Formula, Case, Functional, Shortest Ag-Ru distance [Å], Bader charge of the Ag solute [e], "Expansion normal to the boundary, relative to the clean one [Å]"
hcp Ru (21-31) twin grain boundary with Ag solute atoms, "occupying Ru lattice sites, 3.21 solutes per nm²", r2SCAN, 2.69, -0.10, 0.14